First-principles data

With r2SCAN+rVV10, we obtain for the removal of one surface atom as GeBr2(g) on partially Br-substituted Ge(110):H (one H per top Ge atom, 4.4 H nm⁻² exchanged for Br) (1.36 nm² surface cell) (remark: not checked against measurements; an upper bound) a minimum removal energy over the sites sampled, any ligands coming from the surface of 3.61 eV. Calculations on H transfer to the surface (SiH2Cl2* → SiHCl2* + H*) on the Si-terminated Mo3Si(110) slab with a preadsorbed Cl layer of 8.9 atoms nm⁻² (surface cell area 1.35 nm²) with harmonic transition-state theory on rev-vdW-DF2 (remark: this method missed its lab check on clean surfaces' barriers; the layer rearranges into a higher form than its reference, and a lower one may exist; the barrier may be too low, as DFT didn't follow the whole path) yield a log10 of the reverse rate constant in s⁻¹ at 300 °C, per site at unit coverages of 2.8. Calculations on a surface Al atom (bonded to 9 Al, and to N of the adsorbate; 0.1 Å above the adsorbate-free surface's top heavy atom; one of 2 alike) beside reacted NO (split into N (on Al) and O (on Al)) on uncovered (111) face of aluminum (adsorption density 0.91 nm⁻²) with r2SCAN on r2SCAN+rVV10 geometries (remark: other products may be lower) yield an initial-state Bader charge of Al (no core hole) of 0.90 e, a net Bader charge of the core-ionized aluminum atom, core-hole charge included of -0.28 e and a difference between the highest and lowest initial-state Al 2p3/2 shifts of like atoms of 0.05 eV. Calculations on a free-standing (112) film of 8 cation layers cut from tetragonal (P42/nmc) HfO2 (indexed on a 3.6 × 3.6 × 5.2 Å cell, with 3 NH3 taken up on each face per 36 Å² cell) with r2SCAN+rVV10 (remark: not checked against measurements; the film left that phase as it relaxed, and what it became depends on the search) yield a surface excess stress per side of the slab, at right angles to the 5.04 Å cell axis (negative if compressive) of -0.63 N/m. Calculations on the reaction Al(tfac)2* + F* + Htfac(g) → Al(tfac)3* + HF(g) (tfac = trifluoroacetylacetonate) at a top Al atom (originally bonded to 5 F) on α-AlF3(01-12) at its fivefold site (1.92 nm² cell) with rev-vdW-DF2//r2SCAN+rVV10 (remark: not checked against measurements; a state may be metastable; crowded by its periodic images) yield an energy of reaction for ligand uptake of 1.25 eV. Calculations on gaseous Ni(vtms)(CO)3 (name: tricarbonyl(vinyltrimethylsilane)nickel) with r2SCAN-D4//ωB97X-D3(BJ) (remark: not checked against measurements; the double hybrid and the other functionals disagree) yield a first vertical ionization energy of 8.09 eV, an adiabatic ionization potential of 8.01 eV, an electron affinity (adiabatic, anion rearranged) of 0.63 eV and an E(neutral) − E(anion) at the rearranged anion geometry of 1.48 eV. With HSEsol, we obtain for Sc on Y's site in cubic Y2O3 (space group Ia-3) (in its lowest form at each charge) (remark: not checked against measurements) a relaxation volume at charge -1, Fermi level at the top of the valence band of -4.5 Å³ and a relaxation volume of the defect with charge -1, electron chemical potential at the CBM of -8.9 Å³. Calculations on cleavage of the Cr(CO)4–NH3 bond in gas-phase Cr(CO)4(NH3) with r2SCAN-D4//ωB97X-D3(BJ) (remark: not checked against measurements) yield a ΔE_diss(0 K) of 1.43 eV. Calculations on RuH2(PF3)4* → RuH(PF3)4* + H* on Al/Ru-terminated RuAl(110) with harmonic transition-state theory on rev-vdW-DF2 (remark: this method missed its lab check on barriers; an earlier saddle may be higher; further bonds break past the saddle) yield a log10 of the reverse rate constant in s⁻¹ at 300 °C, per site at unit coverages of -3.3 and a log10 of the reaction probability per gas-surface collision at 300 °C of 0.0. Calculations on a layer of N adatoms on Pt(111) (10.6 nitrogen atoms per square nanometer) with rev-vdW-DF2 (remark: this method missed its lab check on pure metals; metastable, as a structure with two adatoms bonded lies lower) yield a mean adsorption energy per adsorbed N atom with respect to gaseous NH3 minus 3/2 H2, negative = exothermic of 1.91 eV. With r2SCAN+rVV10, we obtain for one NO molecule in amorphous phase of TiSi2O6 (at one cell's bottleneck, in a ring of 3 Ti, 3 Si and 6 O atoms, centred 2.16 Å from the nearest atom of the undisturbed glass, closest contact N to O 2.32 Å, at the transition state) (remark: a learned potential made the glass; the search can miss sites where the gas takes an electron or reacts) a largest harmonic wavenumber of the guest species with the host immobilized of 1930 1/cm, a harmonic vibrational frequency of the guest's 2nd highest mode with the glass atoms frozen of 300 1/cm, a 3rd highest guest harmonic frequency in the frozen-host approximation of 250 1/cm, a 4th highest harmonic frequency from the guest-only partial Hessian of 240 1/cm and a 5th highest harmonic frequency from the guest-only partial Hessian of 180 1/cm. With DFT-r2SCAN, we obtain for interstitial Cr in α-quartz GeO2 (space group P3121) (remark: this charge state isn't settled) a dNN(Cr–O) at q = -1 of 1.87 Å. With PBEsol at r2SCAN's lattice, we obtain for Ge on Ga's site next to interstitial O in β-Ga2O3 (space group C2/m) (charge +1, at a 6-fold site of Ga and a 3-fold site of O, C1 symmetry, local vibrational mode: the only one, mainly a stretch of O-O) (remark: its lab check passed, but had no case like this) a harmonic vibrational wavenumber of 1021 1/cm. Calculations on Al(C2H5)(CH3)* → Al(C2H5)* + CH3* on D0₂₃ ZrAl3(110) (Al-terminated) with optB88-vdW//rev-vdW-DF2 (remark: this method puts whole depositions too far uphill) yield a reaction energy with each species adsorbed separately of -0.15 eV. Calculations on a pair made of a Ge-for-Si substitution and a B-for-Si substitution in alpha-quartz SiO2 (space group P3221, #154) (spin state with total moment 1 μB for defect charge -2 and 0 μB for defect charge -3, metastable form of the defect at charge -3) with DFT-r2SCAN (remark: one charge is never the lowest (negative U); the pair isn't bound at some charges; an unsure charge correction) yield a ΔQ in the one-dimensional configuration coordinate diagram (-2/-3) of 4.68 amu^½ Å and a maximum atomic displacement between charge states -2 and -3 of 0.72 Å. With RPBE+D4, we obtain for diffusion of the pair of substitutional S and a vacancy on Si sites along the coincidence interface of tetragonal MoSi2(110) with two sheets of graphene (4:13 surface unit cell match, twist angle 13.9°, graphene strain 2.1% and 1.8%) (remark: the same calculation in r2SCAN missed its lab check; an idealized interface; may be too low, as the bulk's cell is small) a migration barrier in the easiest direction minus the bulk's, plus the segregation energy of -2.86 eV. With r2SCAN+rVV10, we obtain for a freestanding Hf0.5Zr0.5O2 membrane with (101) faces and 6 cation layers, derived from the tetragonal P42/nmc polymorph (3.6 × 3.6 × 5.2 Å indexing cell, Hf,Zr alternating planes, bare, 2 Dy_Hf with 1 V_O per 45 Å² cell, dopants in the sub-surface cation layer) (remark: not checked against measurements) a ΔE_sol per Dy, C-type Dy2O3 → m-HfO2 of -0.723 eV per Dy and a doping-induced change in the vacuum level difference (dopant-side surface minus opposite surface) of -1.09 eV. With r2SCAN-D4//rev-vdW-DF2, we obtain for the sublimation Ta2(C3H9NSi)2(NMe2)6(s) → Ta2(C3H9NSi)2(NMe2)6(g) (C3H9NSi has SMILES C[Si](C)(C)[N-2]) (molecular crystal, space group P-1, 6 formula units per primitive cell) (remark: the same calculation in rev-vdW-DF2 missed its lab check on differences between like compounds) a static sublimation energy without vibrational contributions of 121.1 kJ/mol, an enthalpy of sublimation at 298 K, estimated as the static sublimation energy minus 2RT of 116.2 kJ/mol and a static sublimation energy (D4 dispersion term only) of 88.0 kJ/mol. Calculations on the aqueous reaction of H3PO4 with Si(NH2)3–NH2 (a molecular model of silicon nitride) to cleave the Si–N linkage (1 additional explicit water molecule(s), etchant 1 mol/L, associative pathway) with r2SCAN-D4/SMD//B3LYP-D4 (remark: this method missed its lab check; ωB97M-V's Si-N barriers are far below those from measured etch rates) yield an effective activation Gibbs energy at 25 °C (maximum rise above the lowest preceding minimum, reactants included) of 43.5 kJ/mol and a log10 k (Eyring, per bond, k in s⁻¹, 25 °C, 1 M etchant) of 5.2. Calculations on MoO(HCl)(NH2)Cl3* → MoO(NH2)Cl3* + HCl* on the Mo/N-terminated β-Mo2N(001) surface with rev-vdW-DF2 (remark: this method missed its lab check; only an estimate, as no saddle converged) yield a barrier height from the adsorbed reactant to the transition state of 0.21 eV. With HSE06 ΔSCF on r2SCAN+rVV10 geometries, we obtain for a C atom (bonded to 3 F and C; C-F 1.33 to 1.37 Å, C-C 1.53 Å) of intact adsorbed hexafluoroacetylacetone (enol) on clean MgO(100) (adsorption density 0.71 nm⁻²) (remark: not checked against measurements; at best metastable, as a reacted form is lower; a bond of the surface opens; less sure, as electrons probably drifted into a level that the hole pulls down) a C 1s binding energy shift relative to gas-phase Hhfac (C bonded to 3 F and C, at 1.34, 1.34, 1.34 and 1.52 Å from its heavy neighbors) of -2.55 eV. Calculations on a Nb-for-W substitution in W2C (space group P-31m, #162) (Δμi ≤ 0 and vacancy E_f ≥ 0 as the only bounds on the rich limits, no limits from other compounds) with RPBE on r2SCAN geometries (remark: not checked against measurements) yield a heat of solution of bulk niobium at the W-rich limit of -1.05 eV and a heat of solution of bulk niobium at the C-rich limit of -1.10 eV. Calculations on the reaction Cu* + TaCl5(g) → [1 Ta in Cu's place, with 4 Cl adsorbed]* + CuCl(g) at a top Cu atom (originally bonded to 1 O) on clean Cu2O(111) (1.24 nm² surface cell) with HSE06-D3(BJ)//r2SCAN+rVV10 (remark: not checked against measurements; a state may be metastable; another spin state is close in energy; its electronic state is in doubt; the new atom lies far from the old one's site) yield a reaction energy for the conversion step of -1.83 eV. Calculations on a V_O–N pair near the SiO2/GaN(1-100) heterointerface (0.7 Å into the a-SiO2 from interface 1) with DFT-r2SCAN (remark: one site in one model; one charge is only metastable; the defect moves or rebonds away from this site; includes a wider rearrangement of the stack; the same calculation in HSE06 missed its lab check) yield a +2/+1 CTL relative to the GaN VBM of -0.37 eV and a +1/0 CTL relative to the GaN VBM of -0.40 eV. Calculations on the solution-phase reaction H2O + Zn(OH)(TeH)(H2O)2 → Zn(OH)2(H2O)2 + TeH2 (solvent: water) (non-ionized species at 1 mol·L⁻¹ in pure water, solvent not modeled explicitly) with PBE0-D3(BJ)/SMD//B3LYP-D4 (remark: checked against only a few measurements) yield a change in Gibbs energy on reaction at 25 °C of 78.7 kJ/mol. Calculations on ZrO2 (space group P21/c, #14) (monoclinic baddeleyite phase, a < b < c, β = 99°, [001] tension, all other stress components relaxed) with DFT-PBEsol (remark: the same calculation in r2SCAN missed its lab check; the functionals may not fail in the same way) yield an ideal tensile strength σ_ideal at the first Cauchy stress maximum of 18.2 GPa. Calculations on V_O + N near the interface of a-HfO2 on a-SiO2 (2.7 Å into the a-HfO2 from interface 1) with DFT-HSE06 (remark: one site in one model) yield a net spin polarization N↑ − N↓ in charge state +1 of 0.00 μ_B, a length of the shortest bond formed by the N atom, with O, charge state +1 of 1.493 Å and an IAO partial charge on N (charge state +1) of -0.62 e. Calculations on Se on O's site in alpha-Al2O3 (space group R-3c) (charge +4, Se relaxed off the site, like an interstitial beside a vacancy, no free-carrier scattering, 1e20 defects/cm³) with r2SCAN + T-matrix and Boltzmann transport (remark: this method missed its lab check on dopants that give free carriers) yield an average phonon-defect scattering rate at 2 THz due to the mass difference only of 0.45 ns⁻¹, an average phonon-defect scattering rate at 3 THz due to the mass difference only of 3.2 ns⁻¹, an average phonon-defect scattering rate at 4 THz due to the mass difference only of 18 ns⁻¹, an average phonon-defect scattering rate at 6 THz due to the mass difference only of 140 ns⁻¹, an average phonon-defect scattering rate at 8 THz due to the mass difference only of 71 ns⁻¹ and an average phonon-defect scattering rate at 12 THz due to the mass difference only of 30 ns⁻¹. With optB86b-vdW on r2SCAN geometries, we obtain for a Zn-for-Ti substitution in TiSi2 (space group Cmcm, #63) (remark: not checked against measurements) a heat of solution of zinc (references: bulk Zn and bulk Ti) of 4.08 eV. Calculations on SiH4* → SiH3* + H* on Br-precovered, Si-terminated tetragonal WSi2(112) (6.4 Br/nm²) (surface cell area 1.24 nm²) with r2SCAN+rVV10//rev-vdW-DF2 (remark: the same calculation in rev-vdW-DF2 missed its lab check on clean surfaces' barriers; the layer has a lower arrangement that the search missed; the surface itself rearranges) yield an Ea,app (from the gas-phase reactant) of 0.59 eV. With DFT-r2SCAN, we obtain for C_O + H near the interface of amorphous HfO2 on amorphous InGa3Zn2O8 (1.9 Å into the a-InGa3Zn2O8 from interface 1) (remark: one site in one model; includes a wider rearrangement of the stack; an unsure charge correction; the passivant doesn't stay bonded at the defect; not checked against measurements) a reaction energy of passivation with H2 as the atomic reservoir, EF at midgap of amorphous InGa3Zn2O8 (negative if exothermic) of -1.38 eV. Calculations on P diffusion toward the bulk at the Si-terminated NbSi2(10-12) surface (1.0 P nm⁻², initial state: lowest-energy site ≤ 2.15 Å deep, final state: lowest-energy site 2.15–4.3 Å deep) with rev-vdW-DF2 (remark: not checked against measurements; a host atom moved far off its site; metastable, as a structure with a displaced host atom lies over 1 eV lower; the saddle leads to a state with a displaced host atom; not the effective barrier, as the route passes a lower minimum that would trap the atom) yield an energy of the saddle point relative to the starting site, without zero-point energy of 0.28 eV.